Computed values

scalar-relativistic CCSD(T) gives a two-atom system of uncharged Sr and Ba in free space (different orbitals for different spins, lowest state found) (remark: unlike r2SCAN's) a net number of unpaired spins (0.6 Å apart) of 2, a net number of unpaired spins (0.7 Å apart) of 0.00, a net number of unpaired spins (1.5 Å apart) of 2, a net number of unpaired spins (1.6 Å apart) of 2, a net number of unpaired spins (3.25 Å apart) of 0.00 and a net number of unpaired spins (3.5 Å apart) of 0.00.
rev-vdW-DF2 predicts that adsorbed SiH2Cl2 on clean RuAl(110) (molecular adsorbate, areal density 1.00 nm⁻²) (remark: the same calculation in r2SCAN+rVV10 missed its lab check; at best metastable, as a reacted form is lower in r2SCAN+rVV10) has an adsorption energy (negative if bound) of -0.76 eV.
HSE06 on r2SCAN geometries gives an O atom (bonded to 3 Ga; 2.88 Å from the defect) at an O vacancy holding one H (charge +1; as H on metal; the missing O was bonded to 3 Ga; nearest metals Ga at 1.7 Å, Ga at 1.9 Å, Ga at 2.1 Å, Ga at 3.3 Å and Ga at 3.4 Å) in amorphous Ga2O3 (a-Ga2O3) (remark: such values missed their lab check; a learned potential made the glass) a quadrupole coupling C_Q of ¹⁷O of 4.93 MHz.
HSE06 ΔSCF on r2SCAN+rVV10 geometries predicts that a C atom (bonded to 3 C and Hf; one of 2 alike) of gaseous methoxo(methyl)bis(methylcyclopentadienyl)hafnium (Hf(MeCp)2Me(OMe)) (molecule in isolation) (remark: its lab check passed, but lacked some of these elements) has a core-level C 1s binding energy (from the vacuum level, calibrated to one measured line) of 290.07 eV and a core-level C 1s binding-energy shift (relative to C bonded to 4 H in gaseous CH4) of -0.77 eV.
PBE0-D3(BJ)//ωB97X-D3(BJ) predicts that dissociative electron capture by gaseous WCl5(NH2) to give WCl4(NH2) + Cl⁻ (remark: not checked against measurements) has a thermochemical threshold energy at 0 K of -1.57 eV.
B2GP-PLYP-D3(BJ)//ωB97X-D3(BJ) predicts that the gas-phase dissociation Mo(allyl)3 → Mo(allyl)2 + allyl (remark: not checked against measurements; a ground state's spin is unsure) has a bond dissociation energy at 0 K of 2.81 eV.
rev-vdW-DF2 predicts that CNH(ads) → CN(ads) + H(ads) on the Mo(321) surface has a N-H distance in the transition state (breaking bond) of 1.35 Å, a magnitude of the transition state's imaginary frequency (rigid slab) of 1277 cm-1, a net Bader charge on the adsorbate in the transition state of -1.44 e and a zero-point correction to the forward barrier of -0.19 eV.
ωB97M-V//ωB97X-D3(BJ) predicts that the gas-phase dissociation CuCl(NMe3)⁺ → CuCl + NMe3⁺ (remark: not checked against measurements; the double hybrid and the other functionals disagree) has a dissociation energy at 0 K of 1.02 eV.
LAK on r2SCAN geometries predicts that an In atom (neighbours O at 2.07, 2.09, 2.10, 2.17 and 2.38 Å; nearest metal Ga at 3.17 Å; 2.52 Å from the defect) at an O vacancy (charge +1; the missing O was bonded to 2 In and 2 Zn; nearest metals Zn at 1.9 Å, Zn at 2.0 Å, In at 2.4 Å, In at 2.5 Å and Ga at 3.3 Å) in amorphous In-Ga-Zn oxide (In:Ga:Zn = 2:1:1) (remark: not checked against measurements; a learned potential made the glass; it may ionize in a larger cell; the isotropic part lacks core polarization; this form is never the stable one in HSE06) has an isotropic ¹¹⁵In hyperfine coupling of 163 MHz, a principal ¹¹⁵In hyperfine value (smallest in size) of 161 MHz, a principal ¹¹⁵In hyperfine value (middle in size) of 162 MHz and a principal ¹¹⁵In hyperfine value (largest in size) of 165 MHz.
transition-state theory on r2SCAN+rVV10 predicts that the reaction Ru(chd)(CO)3 → Ru(CO)3* + chd* (with further changes of bonds; Ru(chd)(CO)3 = tricarbonyl(1,3-cyclohexadiene)ruthenium) on bare C54-TiSi2(001) (1.57 nm² cell, gas at 10 Pa) (remark: this method missed its lab check on sticking probabilities; a lower path may exist; includes a rearrangement of the surface; other bonds change too; the adsorbed molecule has a nearly broken bond; the slab has a lower form) has a log10 of the prefactor of the reaction from the adsorbed state in s⁻¹ (250 °C) of 13.8 and a log10 of the rate constant of the reaction from the adsorbed state in s⁻¹ (250 °C) of 6.6.
HSE06 + Boltzmann transport with a constant mean free path gives Ni8Bi8SI in P4 (r2SCAN structure) (remark: the same calculation in r2SCAN missed its lab check; a component's sign depends on the scattering that is assumed; so anisotropic that a polycrystal's value can lie far from the mean) an ordinary weak-field Hall coefficient at 295 K (negative if electron-like) (field along a) of 1.93 ×10⁻¹⁰ m³/C, an ordinary weak-field Hall coefficient at 295 K (negative if electron-like) (field along c) of -12.0 ×10⁻¹⁰ m³/C and an ordinary weak-field Hall coefficient at 295 K (negative if electron-like) (averaged over directions) of -2.73 ×10⁻¹⁰ m³/C.
HSE06-D3(BJ)//r2SCAN+rVV10 gives TiI4 adsorbed on amorphous Si3N4 film surface with NH2 and NH site densities of 4.3 and 4.3 nm⁻², respectively (lateral cell area: 1.16 nm²) (remark: not checked against measurements; one patch of a glass that a learned potential made; the slab has a lower form) a molecular adsorption energy (negative if bound) of -1.85 eV.
GGA-PBEsol predicts that the band of the umbrella of CH3 bonded to C (3 modes per cell) at the reacting site after the step N-H* + Hf(NEtMe)4 → N-Hf(NEtMe)3* + HNEtMe on α-cristobalite SiO2(101) with 4.9 NH2 per nm² (1.6 nm² cell) (remark: not checked against measurements; one of several forms of this termination; the product may have lower forms) has an infrared intensity (per cell, field normal to the surface) of 2.6 km/mol.
DD-PBE0 predicts that an interstitial O2 molecule in a-InGaO with In:Ga = 1:1 (void-adjacent site where it sits as triplet O2 in charge state 0, neither O bonded to a metal, EF at the CBM, relative to O2 gas) (remark: a learned potential made the glass; not checked against measurements, and a related check on crystals missed; without dispersion; one site in one model) has a formation energy (charge 0) of 1.76 eV, a formation energy (charge -1) of 0.44 eV and a formation energy (charge -2) of -0.62 eV.
r²SCAN gives the asymmetric 41° grain boundary (1 0 -1 -2)/(-1 6 -5 -16) in hcp Ru a radius of the largest interstitial hole, to the nearest nucleus of 2.20 Å.
PBE0-D3(BJ) predicts that the gas-phase reaction Rh(hfac)(CO)2 → Rh(CO)2 + hfac (hfac: hexafluoroacetylacetonato) has a Rh-O distance to the leaving ligand in the reactant of 2.036 Å, a total Wiberg-Mayer bond order to the leaving ligand of 0.60, a Bader charge on the leaving ligand in the reactant of -0.67 e and an electronic dissociation energy to unrelaxed fragments of 496 kJ/mol.